When the B_i defect in c-elemental silicon (charge 0, spin 1/2, about Cs symmetry, nucleus: Si with 4 Si at 2.35 to 2.36 Å, 5.61 Å from the atom with the most spin, mean of 2 alike) is calculated with PBEsol on HSE06 geometries (remark: this charge is never the stable one; the isotropic part lacks core polarization), the ²⁹Si Fermi contact term is -23.9 MHz and the anisotropic ²⁹Si hyperfine constant b (A∥ = a + 2b) is -2.08 MHz.

We ran PBEsol on HSE06 geometries on the Vac_C defect in 4H-carborundum (P63mc, #186) (4H polytype, charge -1, spin 1/2, on the quasi-cubic site of C, about Cs symmetry, nucleus: Si with 3 C at 1.95 to 2.07 Å and 1 Si at 2.55 Å, 2.77 Å from the atom with the most spin) (remark: rough, as it's sensitive to the k-mesh; the isotropic part lacks core polarization) and found that its ²⁹Si Fermi contact term is -2.07 MHz and its anisotropic ²⁹Si hyperfine constant b (A∥ = a + 2b) is -3.24 MHz.

We ran DD-PBE0 on HSE06 geometries on C_Si–N_O in quartz (silicon(IV) oxide) (P3221, #154) (charge 0, spin 1/2, about C1 symmetry, nucleus: Si with 4 O at 1.61 to 1.64 Å, 3.62 Å from the atom with the most spin) (remark: the isotropic part lacks core polarization) and found that its ²⁹Si Fermi contact term is -2.75 MHz and its anisotropic ²⁹Si hyperfine constant b (A∥ = a + 2b) is -0.68 MHz.

When As on N's site in β-Si3N4 (P63/m) (charge -3, spin 1/2, on the N site with 3 Si at a mean 1.74 Å, about C1 symmetry, nucleus: Si with 4 N at 1.71 to 1.75 Å, 5.29 Å from the atom with the most spin) is calculated with HSE (remark: this charge is never the stable one; the isotropic part lacks core polarization), the ²⁹Si Fermi contact term is -15.0 MHz and the anisotropic ²⁹Si hyperfine constant b (A∥ = a + 2b) is -0.62 MHz.

We ran HSE on Vac_N–H_i in disilicon dinitride oxide (Cmc21, #36) (charge -1, spin 1/2, about C1 symmetry, nucleus: Si with 1 O at 1.63 Å and 3 N at 1.72 to 1.73 Å, 3.13 Å from the atom with the most spin) (remark: this charge is never the stable one; the isotropic part lacks core polarization) and found that its ²⁹Si Fermi contact term is -47.1 MHz and its anisotropic ²⁹Si hyperfine constant b (A∥ = a + 2b) is -2.89 MHz.

We ran DD-PBE0 on HSE06 geometries on Vac_Si–H_i in zinc-blende GeSi (F-43m, #216) (an ordered alloy, charge -2, spin 1/2, about Cs symmetry, nucleus: Si with 4 Ge at 2.40 to 2.42 Å, 6.3 Å from the atom with the most spin, mean of 2 alike) (remark: the isotropic part lacks core polarization) and found that its ²⁹Si Fermi contact term is -10.8 MHz and its anisotropic ²⁹Si hyperfine constant b (A∥ = a + 2b) is -2.29 MHz.